First-principles data

When face-centered cubic argon is calculated with LDA, the Hill-averaged shear modulus GH is 3.33 GPa, the Young's modulus E in the Hill approximation is 8.67 GPa, the elastic modulus C11 is 9.90 GPa, the elastic modulus C12 is 5.95 GPa and the elastic modulus C44 is 4.72 GPa. Experiment gives Ar (Fm-3m) a shear modulus of 1 GPa (solid, 76.8 K, Hill average of single-crystal elastic constants), a Young's modulus of 2.6 GPa (solid, 76.8 K, Hill average of single-crystal elastic constants), a C11 of 4.24 GPa (fcc, 10 K), a C12 of 1.83 GPa (solid, single crystal, extrapolated to 0 K) and a C44 of 0.98 GPa (solid, single crystal, 80 K).
When cubic K2SiF6 [Fm-3m] is calculated with PBEsol (remark: doubtful), the hole effective mass mh* harmonically averaged over directions is 5.448 m₀.
We ran SevenNet-0 (machine-learned potential) on intermetallic RuCoNi [P3m1, trigonal] and found that its elastic modulus C44 is 40.01 GPa, its polycrystalline Poisson's ratio ν (Hill average) is 0.401, its longitudinal wave velocity of the polycrystalline aggregate is 5.674 km/s, its S-wave velocity of the polycrystalline material is 2.309 km/s and its Debye temperature (elastic) is 338.5 K.
We ran optB86b-vdW on LuCu6N8 (lutetium copper nitride) [Fm-3m, cubic] (remark: doubtful: the run may have ended in a false, metastable or unconverged electronic or spin state) and found that its D(E) averaged from about 0.4 eV below to about 0.4 eV above EF is 0.629 states/eV per atom and its maximum site-projected spin moment is 0.000 μB.
We ran PBEsol on Pb2MgS3 (lead magnesium sulfide) [I4/mmm, tetragonal] (in the Pb2CdS3 lattice) and found that its hole effective mass mh* harmonically averaged over directions is 0.231 m₀.
When intermetallic AgNi2Sn4 [R-3m, rhombohedral] is calculated with r2SCAN (remark: doubtful), the D(E) averaged from about 0.2 eV below to about 0.2 eV above EF is 0.324 states/eV per atom.
We ran r2SCAN on intermetallic W8Re [I4/mmm, tetragonal] and found that its minimum optical phonon frequency ω_min at the Γ point (imaginary modes negative) is 123.4 cm-1.
When intermetallic Mg2Ni2Ga3 [C2/m, monoclinic] is calculated with PBEsol+DMFT, the calculated E_gap is 0.0 eV.